Simulation summary

Task: estimate the r2SCAN+rVV10 result for Ag4P3 (space group P1, No. 1).
Answer: formation energy 0.01 eV per atom